Calculated properties

With ωB97X-D3(BJ), we obtain for gaseous Hf(NH2)2(NMe2)2 (name: diamidobis(dimethylamido)hafnium) a minimum center–ligand bond length r(Hf–N) of 2.033 Å, a maximum Hf–N distance (central atom to ligand) of 2.058 Å, a smallest N–Hf–N valence angle of 108 deg and a θ_max(N–Hf–N) of 112 deg. With PBE0-D3(BJ), we obtain for gaseous Hf(NMe2)3(SMe) a shortest center-to-ligand Hf-N distance of 2.010 Å, a largest Hf-N separation between central Hf and a ligand N of 2.021 Å, a Hf-S bond length (central atom to ligand) of 2.468 Å, an intrinsic atomic orbital (IAO) charge of the central Hf atom of 1.27 e and a QTAIM charge on the central Hf of 2.37 e. With PBE0-D3(BJ), we obtain for gaseous Hf(NMe2)3(dmae) (dmae: 2-dimethylaminoethoxo) a shortest center-to-ligand Hf-N distance of 2.047 Å, a largest Hf-N separation between central Hf and a ligand N of 2.592 Å, a Hf-O bond length (central atom to ligand) of 1.990 Å, an intrinsic atomic orbital (IAO) charge of the central Hf atom of 1.43 e and a QTAIM charge on the central Hf of 2.52 e. With ωB97X-D3(BJ), we obtain for gaseous Hf(NMe2)3(OiPr)⁻ (doublet, anion of: tris(dimethylamido)(isopropoxo)hafnium) (remark: the ion is at best metastable) a minimum center–ligand bond length r(Hf–N) of 2.104 Å, a maximum Hf–N distance (central atom to ligand) of 2.119 Å, a distance between the hafnium and oxygen atoms of 1.995 Å, a smallest N–Hf–N valence angle of 94 deg, a θ_max(N–Hf–N) of 116 deg and a smallest N–Hf–O bond angle of 96 deg.